SbTeCl (No. 156), neutral Cl vacancy, 27-atom supercell, elemental reference states; r2SCAN+D4 (remark: doubtful: it includes the strain energy of another functional's geometry); formation energy E$_{f}$ 2.16 eV
1T-TiSe$_{2}$; r2SCAN+D3(BJ); lattice constant a 3.533 Å; unit-cell edge length c 6.040 Å; mass density 5.234 g cm⁻³; average nearest-neighbour interatomic distance 2.546 Å; mean Ti–neighbor distance (6 nearest neighbors) 2.546 Å; vs lab value: a = 3.54, c = 6.01 Å (1T), density 5.26 g/cm³ (hexagonal)
Sc6ZnAl5 (Cmmm); LDA (remark: doubtful: it includes the strain energy of another functional's geometry); E$_{form}$ -0.49 eV atom⁻¹
K$_{2}$TlPO$_{4}$(100) surface (No. 44), d$_{slab}$ = 5.7 Å; MACE-MPA-0 (machine-learned potential); surface energy γ 0.27 J/m2